Compound	System	Method	Remark	Result
β-Ga2O3, clean (010) surface	ordered monolayer of the thiol C4H10S (R-SH → RS* + H*, R = butyl, H* on a surface anion)	rev-vdW-DF2	not checked against measurements; the uncoated surface has a lower, rebuilt form; a small difference, which magnifies errors	reaction energy per additional molecule as coverage goes from 1.46 to 2.91 nm⁻² (negative if favourable) -2.1 eV; reaction energy per additional molecule as coverage goes from 2.91 to 4.37 nm⁻² (negative if favourable) -1.5 eV
bare rutile TiO2(110)	ordered monolayer of the carboxylic acid C7H6O2 (R-COOH → RCOO* + H*, R = phenyl, H* on a surface anion)	BEEF-vdW on rev-vdW-DF2 geometries	not checked against measurements; sensitive to the slab's thickness; a small difference, which magnifies errors; at one density or more, not every molecule is bonded to the surface; at one density or more, protons moved, so the layer isn't quite the equation's product	reaction energy per additional molecule as coverage goes from 3.49 to 5.23 nm⁻² (negative if favourable) -0.8 eV
bare GaN(10-10) surface	ordered monolayer of C6H6O (R-OH → RO* + H*, R = phenyl, H* on a surface anion)	rev-vdW-DF2	not checked against measurements; a small difference, which magnifies errors	reaction energy per additional molecule as coverage goes from 2.43 to 3.04 nm⁻² (negative if favourable) -3.3 eV; reaction energy per additional molecule as coverage goes from 3.04 to 4.06 nm⁻² (negative if favourable) -1.9 eV
bare Pt(111)	ordered monolayer of the alcohol C8H18O (R-OH → RO* + ½ H2, R = octyl)	optB88-vdW on rev-vdW-DF2 geometries	not checked against measurements; a small difference, which magnifies errors	reaction energy per additional molecule as coverage goes from 3.75 to 4.28 nm⁻² (negative if favourable) 0.3 eV; reaction energy per additional molecule as coverage goes from 4.28 to 5.00 nm⁻² (negative if favourable) -0.8 eV
clean (1-102) facet of α-phase Al2O3	ordered monolayer of the thiol C12H26S (R-SH → RS* + H*, R = dodecyl, H* on a surface anion)	rev-vdW-DF2	not checked against measurements; a small difference, which magnifies errors	reaction energy per additional molecule as coverage goes from 2.74 to 4.11 nm⁻² (negative if favourable) -2.8 eV
bare tetragonal SrTiO3(001), TiO2-ended	ordered monolayer of the amine C12H27N (R-NH2 → RNH2*, R = dodecyl)	r2SCAN+rVV10 on rev-vdW-DF2 geometries	not checked against measurements; a small difference, which magnifies errors	reaction energy per additional molecule as coverage goes from 3.30 to 4.95 nm⁻² (negative if favourable) -1.8 eV
bare (001) surface of the monoclinic polymorph of HfO2	ordered monolayer of the carboxylic acid C12H25NO2 (R-COOH → RCOO* + H*, R = 11-aminoundecyl, H* on a surface anion)	r2SCAN+rVV10 on rev-vdW-DF2 geometries	not checked against measurements; the surface may rebuild to a lower form; a small difference, which magnifies errors; at one density or more, includes a rearrangement of the surface	reaction energy per additional molecule as coverage goes from 2.53 to 3.79 nm⁻² (negative if favourable) -3.5 eV